DFT results

## tetragonal LiInSe2 (space group I41/amd, tetragonal), substitutional Sb on the Se site (SbSe), 1 in 16
DFT-HSE06 results
calculated electronic gap between occupied and empty levels: 0.000 eV

## Ru2Si, thin (010)-oriented layer, about 8 Å thick, with Pd for the outermost Ru
HSE12 results
calculated energy band gap: 0.00 eV

## Nb4ReMo (space group P2/m)
PET-OMat-S (machine-learned potential) results
volume per atom: 17.2 Å³ per atom

## monoclinic Ca3Y3AsP2S3 (space group Cm, monoclinic)
DFT-HSE06 results
average distance from As to its 6 nearest neighbors: 2.867 Å
average distance from P to its 6 nearest neighbors: 2.829 Å